At the Tersoff (force field) level, SiO2 in Cc (+1.5% biaxial strain in the (001) plane, other dimensions held) shows an energy relative to the unstrained cell of 3.704 meV/atom and a mean in-plane stress, positive in tension of 2.461 GPa. At the PET-OMat-S (machine-learned potential) level, orthorhombic Ag3CuLaSi2 in No. 38 (biaxial ε_∥ = -1.5%, (001) plane) shows an energy relative to the unstrained cell of 2.861 meV/atom and a mean in-plane stress, positive in tension of -1.709 GPa. At the DFT-PBEsol level, cubic ordered Cs0.5Rb0.5VN2 in No. 216 (-3.6% biaxial strain parallel to (001), zero out-of-plane strain) shows an energy relative to the unstrained cell of 37.19 meV/atom and a mean in-plane stress, positive in tension of -10.15 GPa. According to r2SCAN+D3(BJ)+SOC, Na5NpO6 in C2/m (+2.25% biaxial strain in the (100) plane, other dimensions held) has an energy relative to the unstrained cell of 5.785 meV/atom and a mean in-plane stress, positive in tension of 3.120 GPa. According to PET-OMAD-S (machine-learned potential), Ge7Si in P-4m2 (+1% uniaxial strain along [100]) has an energy relative to the unstrained cell of 0.746 meV/atom and a uniaxial stress, positive in tension of 1.060 GPa. At the DFT-PBEsol level, stannite copper cadmium tin sulphide (+0.5% [110] uniaxial strain) shows an energy relative to the unstrained cell of 0.134 meV/atom and a uniaxial stress, positive in tension of 0.393 GPa. At the MACE-MPA-0 (machine-learned potential) level, L21 GaMnCo2 (-1.6% [110] uniaxial strain) shows an energy relative to the unstrained cell of 2.269 meV/atom and a uniaxial stress, positive in tension of -3.762 GPa. At the PET-OMAD-S (machine-learned potential) level, orthorhombic Sn2SrSe3 in No. 71 (+2.4% [010] uniaxial strain) shows an energy relative to the unstrained cell of 5.402 meV/atom and a uniaxial stress, positive in tension of 2.500 GPa.